Computed values

Task: estimate the r2SCAN result for SrCa2MoN4 (space group Pbca).
Answer: energy separation between the two highest valence bands 0.00 eV

Q: What does r2SCAN+rVV10 give for Cu2AgFrSe2 (space group C2/m, No. 12)?
A: The energy separation between the two highest valence bands is 0.10 eV.

Q: What does r2SCAN give for Ca2SrTeO6 (space group R-3, No. 148)?
A: The energy separation between the two highest valence bands is 0.00 eV.

Task: estimate the r2SCAN+rVV10 result for NaCa2AcS4 (space group P2/m).
Answer: energy separation between the two highest valence bands 0.01 eV

Q: What does r2SCAN+rVV10 give for AlIn7P8 (space group F-43m, No. 216)?
A: The energy separation between the two highest valence bands is 0.00 eV.

Q: What does r2SCAN give for ZnCo2Se4 (space group Fd-3m)?
A: The energy separation between the two highest valence bands is 0.00 eV.

Q: What does r2SCAN+rVV10 give for Rb2TbBiSe4 (space group P2/m)?
A: The energy separation between the two highest valence bands is 0.28 eV.

Q: What does r2SCAN+rVV10 give for MgTlNaCl6 (space group P-31c, No. 163)?
A: The energy separation between the two highest valence bands is 0.00 eV.

Q: What does r2SCAN+rVV10 give for In2ErSmSe4 (space group P2/m, No. 10)?
A: The energy separation between the two highest valence bands is 0.93 eV.

Task: estimate the r2SCAN+rVV10 result for RbBeBr3 (space group C2/m).
Answer: energy separation between the two highest valence bands 0.00 eV

Task: estimate the r2SCAN result for RbAu(SO4)2 (space group P-1).
Answer: energy separation between the two highest valence bands 0.21 eV

Q: What does r2SCAN give for Sn2B2O5 (space group P1, No. 1)?
A: The energy separation between the two highest valence bands is 0.12 eV.

Task: estimate the r2SCAN+rVV10 result for MgCaBaTe3 (space group Cmcm, No. 63).
Answer: energy separation between the two highest valence bands 0.02 eV

Q: What does r2SCAN give for akimotoite (MgSiO3)?
A: The energy separation between the two highest valence bands is 0.00 eV.

Q: What does r2SCAN+rVV10 give for P (space group C2/m, No. 12)?
A: The energy separation between the two highest valence bands is 0.07 eV.

Q: What does r2SCAN give for Al2La2GeS8 (space group Cmc21, No. 36)?
A: The energy separation between the two highest valence bands is 0.33 eV.